Calculated properties

## TiWMoAl9 (#42)
OFR2 results
electronic DOS in a window of about ±0.4 eV centered on the Fermi energy: 0.358 states/eV per atom

## Li2OsCl6 (#148)
GGA-PBEsol results
electronic DOS in a window of about ±0.4 eV centered on the Fermi energy: 0.439 states/eV per atom
degree of spin polarisation around E_F: -85.65 %
highest spin magnetic moment among all atomic sites: 1.445 Bohr magnetons

## CaY3Ni8 (Cm), Fe substituting for Ni (site 3 of 4), 1 in 24
r²SCAN+rVV10 results
electronic DOS in a window of about ±0.4 eV centered on the Fermi energy: 0.708 states/eV per atom
degree of spin polarisation around E_F: -15.31 %
M_tot per cell: 3.907 Bohr magnetons
highest spin magnetic moment among all atomic sites: 2.877 Bohr magnetons

## MgAgCu (#129), substitutional zinc impurity at the copper site (Zn_{Cu}), 1-in-8 replacement
GGA-PBEsol results
electronic DOS in a window of about ±0.4 eV centered on the Fermi energy: 0.282 states/eV per atom

## Au3Sb2 (R-3m), As substituting for Sb, 1 in 14
OFR2 results
electronic DOS in a window of about ±0.4 eV centered on the Fermi energy: 0.445 states/eV per atom

## MgTa2Pd9 (#123), neutral tantalum vacancy (V_{Ta}), 24 atoms per supercell
HSE results
electronic DOS in a window of about ±0.4 eV centered on the Fermi energy: 0.436 states/eV per atom

## Rh16PbGe11Si4 (#8)
HISS results
electronic DOS in a window of about ±0.4 eV centered on the Fermi energy: 0.308 states/eV per atom

## WMoRuIr (#47), neutral antisite ruthenium on the molybdenum sublattice (Ru_{Mo}), 32 atoms per supercell
r²SCAN+SOC results
electronic DOS in a window of about ±0.4 eV centered on the Fermi energy: 0.734 states/eV per atom

## CaPt4Ga6 (#187)
r²SCAN results
electronic DOS in a window of about ±0.4 eV centered on the Fermi energy: 0.353 states/eV per atom

## MoWSi6C8 (#38)
GGA-PBEsol results
electronic DOS in a window of about ±0.4 eV centered on the Fermi energy: 0.508 states/eV per atom
mixing energy relative to MoSi3C4 and WSi3C4 in the Fmm2 structure: 0.196 meV per atom

## SrPdSb (#194)
HSE results
electronic DOS in a window of about ±0.4 eV centered on the Fermi energy: 0.677 states/eV per atom

## YSi3 (#139)
HISS results
electronic DOS in a window of about ±0.4 eV centered on the Fermi energy: 0.283 states/eV per atom

## YbPdTl (P31m)
DFT-LDA results
electronic DOS in a window of about ±0.4 eV centered on the Fermi energy: 0.438 states/eV per atom

## Rb2TcF6 (#164), neutral fluorine interstitial (F_{i}), 27 atoms per supercell
HSE12s results
remark: doubtful: the average over energy may be far from the value at the Fermi level itself, and can even change the other way
electronic DOS in a window of about ±0.4 eV centered on the Fermi energy: 0.296 states/eV per atom

## MnZnGa2 (#123), substitutional aluminum impurity at the zinc site (Al_{Zn}), 1-in-8 replacement
r²SCAN results
electronic DOS in a window of about ±0.4 eV centered on the Fermi energy: 0.242 states/eV per atom
M_tot per cell: 0.000 Bohr magnetons
highest spin magnetic moment among all atomic sites: 3.699 Bohr magnetons

## Ag2Cu (P4/nmm), Pt substituting for Ag (13-fold site), 1 in 16
r²SCAN results
electronic DOS in a window of about ±0.4 eV centered on the Fermi energy: 0.275 states/eV per atom